Calculated properties

r2SCAN meta-GGA predicts that Ta₃₁Sb₅Se₄ in P4, tetragonal has a mean specific surface energy of the Wulff polyhedron of 0.72 J/m^2, a fraction of the Wulff shape covered by the predominant {hkl} family of 76 %, a flatness of the Wulff construction of 5.51, a Wulff shape elongation of 1 and a nanoparticle formation energy (size 5 nm) of 0.012 eV atom⁻¹.
r2SCAN+rVV10 gives CsRbMo3Tc3Sb3Se3 in P21/m a mean specific surface energy of the Wulff polyhedron of 0.36 J/m^2, a fraction of the Wulff shape covered by the predominant {hkl} family of 31 %, a flatness of the Wulff construction of 1.06, a Wulff shape elongation of 3.75 and a nanoparticle formation energy (size 5 nm) of -0.407 eV atom⁻¹.
r2SCAN+rVV10 predicts that Ta₅O₈ in P4/m, tetragonal has a mean specific surface energy of the Wulff polyhedron of 1.15 J/m^2, a fraction of the Wulff shape covered by the predominant {hkl} family of 64 %, a flatness of the Wulff construction of 1, a Wulff shape elongation of 1.51, an ECS sphericity of 0.85 and a nanoparticle formation energy (size 5 nm) of -2.521 eV atom⁻¹.
r2SCAN+U predicts that CrSb₂O₆ in C2/c, monoclinic has a mean specific surface energy of the Wulff polyhedron of 0.82 J/m^2, a fraction of the Wulff shape covered by the predominant {hkl} family of 51 %, a flatness of the Wulff construction of 2.12, a Wulff shape elongation of 1.22 and a nanoparticle formation energy (size 5 nm) of -1.755 eV atom⁻¹.
r2SCAN+rVV10 gives NaHg₂InTe₄ in I4̄2m, tetragonal (face: (0 0 1)) a mean specific surface energy of the Wulff polyhedron of 0.25 J/m^2, a flatness of the Wulff construction of 1.44, a Wulff shape elongation of 1 and a nanoparticle formation energy (size 5 nm) of -0.339 eV atom⁻¹.
r2SCAN+D4 gives Lu₂YC in P3̄m1, trigonal a mean specific surface energy of the Wulff polyhedron of 1.25 J/m^2, a fraction of the Wulff shape covered by the predominant {hkl} family of 36 %, a flatness of the Wulff construction of 1.19, a Wulff shape elongation of 1 and a nanoparticle formation energy (size 5 nm) of -0.109 eV atom⁻¹.
r2SCAN+rVV10 predicts that zinc-blende BeSe in F-43m has a mean specific surface energy of the Wulff polyhedron of 0.72 J/m^2, a fraction of the Wulff shape covered by the predominant {hkl} family of 100 %, a flatness of the Wulff construction of 1, a Wulff shape elongation of 1, an ECS sphericity of 0.90 and a nanoparticle formation energy (size 5 nm) of -0.841 eV atom⁻¹.
r2SCAN+rVV10 predicts that Sr₈Pd in Fm3̄m, cubic has a mean specific surface energy of the Wulff polyhedron of 0.40 J/m^2, a flatness of the Wulff construction of 1, a Wulff shape elongation of 1, an ECS sphericity of 0.92 and a nanoparticle formation energy (size 5 nm) of 0.007 eV atom⁻¹.
r2SCAN meta-GGA predicts that In₂Zr₈N₉ in R3̄m, rhombohedral has a mean specific surface energy of the Wulff polyhedron of 0.57 J/m^2, a fraction of the Wulff shape covered by the predominant {hkl} family of 77 %, a flatness of the Wulff construction of 6.45, a Wulff shape elongation of 1, an ECS sphericity of 0.53 and a nanoparticle formation energy (size 5 nm) of -1.550 eV atom⁻¹.
r2SCAN+U gives BaCu₂O₄ in Cmmm, orthorhombic a mean specific surface energy of the Wulff polyhedron of 0.49 J/m^2, a fraction of the Wulff shape covered by the predominant {hkl} family of 76 %, a flatness of the Wulff construction of 1.48, a Wulff shape elongation of 1.49, an ECS sphericity of 0.78 and a nanoparticle formation energy (size 5 nm) of -1.352 eV atom⁻¹.
r2SCAN meta-GGA gives Y₃Ru₄Si₄ in I4/mmm, tetragonal a mean specific surface energy of the Wulff polyhedron of 1.40 J/m^2, a fraction of the Wulff shape covered by the predominant {hkl} family of 48 %, a flatness of the Wulff construction of 2.31, a Wulff shape elongation of 1, an ECS sphericity of 0.83 and a nanoparticle formation energy (size 5 nm) of -0.693 eV atom⁻¹.
r2SCAN meta-GGA predicts that ScHfO₃F in P2₁/c, monoclinic has a mean specific surface energy of the Wulff polyhedron of 1.07 J/m^2, a fraction of the Wulff shape covered by the predominant {hkl} family of 44 %, a flatness of the Wulff construction of 1.55, a Wulff shape elongation of 1.03, an ECS sphericity of 0.87 and a nanoparticle formation energy (size 5 nm) of -3.832 eV atom⁻¹.